DFT results

Mn6AlIn [Pm-3] by DFT-PBE → net magnetic moment μ 0.48 μ_B/atom
Heusler GeMnNi2 [Fm-3m], [001] axis strained uniaxially by +1.5% by DFT-PBE → net magnetic moment μ 0.95 μ_B/atom
ferrite (iron) by DFT-r2SCAN → net magnetic moment μ 2.71 μ_B/atom; vs experiment: saturation moment per atom 2.2 μB (bulk)
CoNiPt4Ru2 [R-3m], fixed Ru2CoNiAl4 cell by DFT-PBEsol → net magnetic moment μ 0.33 μ_B/atom
LaSVO6 [C2/c] by PBE+U → net magnetic moment μ 0.22 μ_B/atom
AuCo2FeNi4 [Pmm2], biaxial ε_∥ = +2%, (100) plane by DFT-PBE → net magnetic moment μ 1.05 μ_B/atom
FePd [P4/mmm], fixed NiFe cell by DFT-PBEsol → net magnetic moment μ 0.57 μ_B/atom; vs experiment: unstrained FePd (P4/mmm): saturation moment per atom 1.6 μB (extrapolated to 0 K and infinite field, magnetic induction)
K2NiF4-type rubidium tetrafluoromanganate(II), biaxial ε_∥ = -0.75%, (001) plane by DFT-PBEsol → net magnetic moment μ 0.00 μ_B/atom
MnNi [P4/mmm], +1.5% strain along [001], no Poisson relaxation by DFT-r2SCAN → net magnetic moment μ 0.00 μ_B/atom
FeNiSmSn2 [I-4m2], external pressure of 4 GPa by DFT-PBEsol → net magnetic moment μ 1.58 μ_B/atom
MnNbCl6 [P-31m], on the lattice of MnNbBr6 by DFT (LDA) → net magnetic moment μ 0.50 μ_B/atom
Fe4MnNi3Pt2 [P4mm] by DFT-r2SCAN → net magnetic moment μ 1.87 μ_B/atom
Mn3RuSi4 [R3], external pressure of 4 GPa by optB86b-vdW → net magnetic moment μ 0.35 μ_B/atom
O6Pb2RuTi [Pmm2], biaxial ε_∥ = -1.6%, (001) plane by vdW-DF-cx → net magnetic moment μ 0.04 μ_B/atom
NiO [P4/nmm] by rev-vdW-DF2 (remark: doubtful) → net magnetic moment μ 0.03 μ_B/atom
Co3Fe2Ni3 [P4mm], [001] axis strained uniaxially by +1% by DFT-PBEsol → net magnetic moment μ 1.49 μ_B/atom
Na5NiSN2 [P4/mmm] by DFT-r2SCAN → net magnetic moment μ 0.11 μ_B/atom
GaMn [P4/mmm], fixed NiMn cell by DFT-PBE → net magnetic moment μ 0.00 μ_B/atom
Ir2NiCu3 [P-3m1] by DFT-PBEsol → net magnetic moment μ 0.18 μ_B/atom
O4TaTi [P-4m2] by DFT-r2SCAN → net magnetic moment μ 0.16 μ_B/atom
AsIV, two-dimensional crystal by DFT-PBEsol → net magnetic moment μ 0.33 μ_B/atom
MgFe2O4 [I41/amd], -2.4% uniaxial strain along [100] by DFT-HSE06 → net magnetic moment μ 0.00 μ_B/atom; vs experiment: unstrained MgFe2O4 (spinel, Fd-3m): saturation moment per atom 0.157 μB
BaO6RuSrTi [I-4m2] by DFT (LDA) → net magnetic moment μ 0.17 μ_B/atom
FeNi [P4/nmm] by DFT-PBEsol → net magnetic moment μ 1.54 μ_B/atom; vs experiment: Fe0.5Ni0.5 (alloy, Fm-3m): saturation moment per atom 1.56 μB (single crystal, 300 K, disordered, volume magnetization)
CuO5Zn4 [Imm2] by DFT-PBEsol → net magnetic moment μ 0.09 μ_B/atom
Au2MnNi2Sr [Pnma] by DFT-PBE → net magnetic moment μ 0.76 μ_B/atom
BaCaRu2O6 [I-42m], on the lattice of SrCaRu2O6 by DFT-PBE → net magnetic moment μ 0.37 μ_B/atom
VO2 (vanadium dioxide) [Fm-3m], external pressure of 3 GPa by DFT-PBE → net magnetic moment μ 0.33 μ_B/atom
Heusler Co2FeIn by DFT-r2SCAN → net magnetic moment μ 1.38 μ_B/atom
NbO4V [P-4m2], external pressure of 6 GPa by SCAN → net magnetic moment μ 0.33 μ_B/atom
Mn3Co3Sn2 [Amm2], -3% biaxial strain in the (001) plane, other dimensions held by DFT-PBEsol → net magnetic moment μ 1.18 μ_B/atom
WCrO6 [P4/mmm], -1% biaxial strain in the (001) plane by DFT-r2SCAN → net magnetic moment μ 0.02 μ_B/atom